Calculated properties

Crystal; Case; Theory; Remark; Result
Si–O hydrolysis (cluster: SiF3-OSi(OH)2F, model for: SiO2, reagent and solvent: water); 3 further explicit waters, in pure water, associative path; r²SCAN-D4/SMD//B3LYP-D4; this method missed its lab check; "free energy of the pre-reaction complex with respect to the isolated reactants at 25 °C 1.8 kJ/mol; Gibbs free energy of the first transition state (Si-O bond formation) relative to the separated reactants at 25 °C 10.6 kJ/mol; ΔG(INT1, adduct) at 25 °C relative to separated reactants -6.6 kJ/mol; Gibbs free energy of the second transition state (H transfer) relative to the separated reactants at 25 °C -6.2 kJ/mol; relative Gibbs energy of the adduct INT2 (25 °C, separated reactants as zero) -7.1 kJ/mol; G(INT3, adduct) − G(separated reactants) at 25 °C 12.8 kJ/mol"
aqueous GeH2(SiH3)-SiH3 + HF2⁻ reaction (Ge–Si cleavage, SiGe cluster model); 3 further explicit waters, etchant at 1 mol/L, direct path with no adduct; r²SCAN-D4/SMD//B3LYP-D4; this method missed its lab check; "free energy of the pre-reaction complex with respect to the isolated reactants at 25 °C 27.5 kJ/mol; Gibbs free energy of the transition state (Ge–F formation, Ge–Si cleavage and H transfer) relative to the separated reactants at 25 °C 157.7 kJ/mol; product-complex free energy at 25 °C, referenced to the free reactants 31.9 kJ/mol"